Computed values

Silicon replacing germanium in wurtzite-stannite Cu2ZnGeS4 (Pmn21) (1 out of 4) was studied in HSE06 hybrid DFT, where its calculated largest gap near EF equals 1.982 eV and its calculated electronic gap between occupied and empty levels equals 1.982 eV. Experiment gives undoped Cu2ZnGeS4 (wurtz-stannite, Pmn21) a band gap of 2.14 eV (indirect, E parallel to b, extrapolated to 0 K, polarised optical absorption). Within HSE06 hybrid DFT, the (001) facet of As3 Ba1 (P21/c) (thickness t = 8.5 Å) is found to have a calculated E_gap of 0.72 eV. The (110) surface of Mg2NiAg (Fm-3m) (6.7 Å film) was studied in DFT (PBEsol), where its density of electronic states g(E) within roughly 0.2 eV on either side of the Fermi level equals 0.503 states/eV per atom. A neutral hydrogen interstitial in Nb1 O5 Ta1 (Cc) (periodic cell with 28 atoms) was studied in HSE06 hybrid DFT, where its largest displacement of a host atom equals 0.619 Å. Within r2SCAN+rVV10, the (110) facet of Cd1 Cl1 O2 Sb1 (P21/m) (thickness t = 13.2 Å) is found to have an electron affinity χ of 3.54 eV. C1 Mn8 N1 (Fm-3m) was studied in BEEF-vdW, where its magnetic moment equals 2.08 μB/atom. Within r2SCAN meta-GGA, an ultrathin sheet of F4 In2 Pb1 (I4/mmm) (3-layer slab) is found to have an ionization potential of 4.70 eV. Tin replacing germanium in Ge1 V7 (Pm-3) (1 out of 4) was studied in r2SCAN meta-GGA, where its ΔE_sub equals 1.24 eV. Within r2SCAN+rVV10, a neutral H interstitial in CdMnBr4 (R-3m) (24-atom cell) is found to have a calculated largest gap near EF of 2.138 eV and a calculated electronic gap between occupied and empty levels of 2.138 eV. Within rev-vdW-DF2, S2 Se1 Te3 Zr3 (P1) is found to have a calculated E_gap of 0.00 eV. Chlorine replacing oxygen (next to 1 Ge) in Ba2 Ge2 Mg1 O7 (P-421m) (1 out of 14) was studied in HSE06 hybrid DFT, where its lattice parameter a equals 8.414 Å, its c-axis lattice parameter equals 5.784 Å, its avg. dopant–NN distance equals 2.543 Å and its volume change per atom equals 4.433 %. Within DFT (PBEsol), zinc replacing nickel in Ba1 Ni1 P2 Ti1 (I-4m2) (1 out of 5) is found to have a calculated electronic gap between occupied and empty levels of 0.000 eV.